RPBE//rev-vdW-DF2 predicts that CH3N(C)CH3* → CH3N(C)CH2* + H* on Co(0001) has an intrinsic activation energy of the surface step, from the adsorbed reactant of 1.62 eV. r2SCAN+rVV10 gives the reaction Si-O + HCl → Si-Cl + H-O of one molecule with one Si-O bond in porous organosilicate glass (SiCOH) with two methyl groups to three Si (modelled as Si27C18O45H54) (at one 1.61 Å bond picked as typical, with the attacked Si bonded to 4 O, and the leaving O to 2 Si at an angle of 149° to the bond, at the transition state) (remark: the glass is a bond-switching model) a q_Bader(attacked Si) of 3.19 e, a Bader charge q(O) of the leaving atom of -1.54 e, a net atomic charge of the molecule's Cl from Bader analysis of -0.71 e and an AIM charge on the hydrogen atom being transferred of 0.65 e. scalar-relativistic Hartree-Fock predicts that the B + Kr system (two neutral atoms in free space) (lowest-lying state found, measured from the free-atom dissociation limit) (remark: not checked against measurements) has an interaction potential at an internuclear distance of 0.125 Å of 8576.0 eV, an interaction potential at an internuclear distance of 0.15 Å of 6188.6 eV, an interaction potential at an internuclear distance of 0.2 Å of 3554.4 eV, an interaction potential at an internuclear distance of 0.25 Å of 2271.3 eV, an interaction potential at an internuclear distance of 0.3 Å of 1567.1 eV and an interaction potential at an internuclear distance of 0.35 Å of 1110.3 eV. HSE06 predicts that MnP-type NiSi (Pnma) (remark: not checked against measurements) has a specific Sharvin conductance, (001) plane of 0.510 ×10¹⁵ S/m², a specific Sharvin conductance, (100) plane of 0.630 ×10¹⁵ S/m², a specific Sharvin conductance, (010) plane of 0.574 ×10¹⁵ S/m², a specific Sharvin conductance, (110) plane of 0.610 ×10¹⁵ S/m², a specific Sharvin conductance, (101) plane of 0.622 ×10¹⁵ S/m² and a specific Sharvin conductance, (011) plane of 0.571 ×10¹⁵ S/m². r2SCAN predicts that an O atom (bonded to 2 In and 2 Zn; 3.58 Å from the defect) at an O vacancy holding two H (charge +2; as one H on metal and a hydroxyl; the missing O was bonded to 1 In, 1 Ga and 1 Zn; nearest metals Ga at 1.6 Å, Zn at 2.0 Å, Zn at 3.0 Å, In at 3.0 Å and In at 3.6 Å) in amorphous InGaZnO4 of low density (5.24 g/cm³) (remark: not checked against measurements; a learned potential made the glass; without the cell's charged background, about 0.2 eV higher per unit of positive charge; with the core hole its sign may differ) has an initial-state ΔBE(O 1s) vs. the O mean in the defect-free film of -0.12 eV and an initial-state O 1s core-level shift (CLS) from the same atom's binding energy in the pristine structure of 0.00 eV. ωB97X-D3(BJ) gives the product complex of the gas-phase silylation Sc(MeCp)3 + SiH4 → Sc(MeCp)2(SiH3) + MeCpH (singlet; MeCpH: 1-methylcyclopentadiene) an entropy difference ΔS vs. free reactants (298 K, 1 bar) of -133.6 J/(mol K) and a Hirshfeld fragment charge (first reactant) of 0.27 e. r2SCAN+rVV10 gives a surface N atom (bonded to 2 H and Al, and to Al of the adsorbate; donating 2 H bonds to N; level with the adsorbate-free surface's top heavy atom) beside the adsorbed product of the step N-H* + AlCl3 → N-AlCl2* + HCl on (NH2 + H)/AlN(10-10) (one Al-NH2 bond per top Al, one N-H bond per top N) (adsorbed at a surface density of 1.08 × 10¹⁴ per cm²) (remark: the product may have lower forms) a bonded N–H distance of 1.03 angstrom, a bonded N–Al distance of 1.89 angstrom, a substrate–adsorbate bond distance d(N–Al) of 1.90 angstrom and a r(H···N) of the shortest donated H-bond of 2.13 angstrom. r2SCAN predicts that interstitial Si in HfSi2 (Cmcm) (in an open site, not as a dumbbell, lowest such form found) has an Ω_rel (supercell size: 108 sites) of 15.6 Å³ and a Q_Bader(Si_i) of -0.24 e.